Computed values

At the PBEsol level, Li2NbOsO6 (R3) ((0001)-plane biaxial strain: -0.8%) (remark: doubtful) shows an energy relative to the unstrained cell of 0.845 meV/atom and a mean in-plane stress, positive in tension of -1.657 GPa. At the PET-OMat-S (machine-learned potential) level, Si6C4SnGe (P1) ((001)-plane biaxial strain: -0.5%) shows an energy relative to the unstrained cell of 0.623 meV/atom and a mean in-plane stress, positive in tension of -1.391 GPa. According to PBE, Si2N2O (Cmc21) (+0.5% uniaxial strain along [001]) has an energy relative to the unstrained cell of 0.252 meV/atom and a uniaxial stress, positive in tension of 1.520 GPa. According to CHGNet 0.3.0 (machine-learned potential), CuIn2GeO6 (P-6m2) (+1.5% biaxial strain in the (11-20) plane) has an energy relative to the unstrained cell of 0.510 meV/atom and a mean in-plane stress, positive in tension of 0.776 GPa. According to PBEsol, Ga7P3Sb4 (R3m) (-1% uniaxial strain parallel to [0001]) has an energy relative to the unstrained cell of 0.984 meV/atom and a uniaxial stress, positive in tension of -1.177 GPa. According to rev-vdW-DF2, WMoSe4 (P-6m2) ((0001)-plane biaxial strain: +1.6%) has an energy relative to the unstrained cell of 6.731 meV/atom and a mean in-plane stress, positive in tension of 3.297 GPa. According to PET-OMAD-S (machine-learned potential), BaPbZr2O6 (P4/mmm) (-0.8% uniaxial strain parallel to [001]) has an energy relative to the unstrained cell of 0.822 meV/atom and a uniaxial stress, positive in tension of -2.292 GPa. At the non-SCC DFTB (tight binding) level, 4H-SiC (P63mc) (+0.75% biaxial strain in the (0001) plane) shows an energy relative to the unstrained cell of 1.897 meV/atom and a mean in-plane stress, positive in tension of 3.727 GPa. At the PBEsol level, beta-Ga2O3 (C2/m) (-0.75% biaxial strain in the (010) plane) shows an energy relative to the unstrained cell of 1.452 meV/atom and a mean in-plane stress, positive in tension of -2.629 GPa. At the EAM (force field) level, Co10Pd5Ni (Pm) (+1% uniaxial strain parallel to [001]) shows an energy relative to the unstrained cell of 0.728 meV/atom and a uniaxial stress, positive in tension of 1.879 GPa. According to PBE+D3(BJ), WMoSSe3 (P3m1) (+0.8% uniaxial strain parallel to [11-20]) has an energy relative to the unstrained cell of 0.686 meV/atom and a uniaxial stress, positive in tension of 1.505 GPa. According to PBEsol, Au2P3 (C2/m) ([001] axis strained by +4.5%, remaining dimensions unchanged) has an energy relative to the unstrained cell of 14.38 meV/atom and a uniaxial stress, positive in tension of 5.419 GPa. According to MACE-MPA-0 (machine-learned potential), NiCoPt2 (Cmmm) ((010)-plane biaxial strain: -1%) has an energy relative to the unstrained cell of 2.384 meV/atom and a mean in-plane stress, positive in tension of -2.924 GPa. According to PBE, PtCoOSe (R3m) (-1.2% biaxial strain in the (10-10) plane) (remark: doubtful) has an energy relative to the unstrained cell of 3.856 meV/atom. According to PET-MAD-S 1.6 (machine-learned potential), cesium hexafluorosilicate (Cs2SiF6) (Fm-3m) (+2% uniaxial strain parallel to [111]) has an energy relative to the unstrained cell of 0.491 meV/atom and a uniaxial stress, positive in tension of 0.439 GPa. At the MACE-MPA-0 (machine-learned potential) level, gamma-magnesium silver antimonide ((001)-plane biaxial strain: +1.2%) shows an energy relative to the unstrained cell of 0.907 meV/atom and a mean in-plane stress, positive in tension of 0.508 GPa.